formula & case & functional & remark & mean bond distance of the stretching bonds [Å] \\
\hline
hydroxylated (101) face of α-cristobalite SiO$_2$ with 4.9 OH nm⁻² present as single silanols & band of the O-H stretch of hydrogen-bonded OH bonded to Si (the lower in wavenumber of 2 such; one mode per cell) at the reacting site after the step O-MoCl4* + H2O → O-MoCl3(OH)* + HCl (earlier: MoCl5 binds at O-H and loses Cl as HCl), cell area 1.6 nm² & PBEsol & the product may have lower forms & 0.994 \\